First-principles data

crystal, space group, method, result
K3Ir2O6, R-3, HSE06, "calculated smallest direct band-gap energy Eg,dir 1.05 eV"
AlCm3S6, Cmc21, HSE06, "calculated smallest direct band-gap energy Eg,dir 3.08 eV; calculated E_gap with SO coupling 2.99 eV"
Ba2Ti3Se8, C2/m, HSE06, "calculated smallest direct band-gap energy Eg,dir 1.10 eV; calculated E_gap with SO coupling 1.04 eV"
PbIn2UCl8, P2/m, HSE06, "calculated smallest direct band-gap energy Eg,dir 2.37 eV"